DFT results

[r2SCAN] Hf2SSe3 [P-3m1], P-3m1 order with 25% unlike pairs (remark: doubtful: it includes the strain energy of another functional's geometry): energy relative to the P3m1 order = 0.003 meV/atom
[r2SCAN] AlInN3Y [P-3m1], P-3m1 order with 0% unlike pairs: energy relative to the P3m1 order = -4.030 meV/atom
[PET-OMat-S (machine-learned potential)] CoFeO2 [P-3m1]: energy relative to the P3m1 order = -0.369 meV/atom
[PBE+D3] InAlN2 [Pmc21] (remark: doubtful: it includes the strain energy of another functional's geometry): energy relative to the P3m1 order = -92.45 meV/atom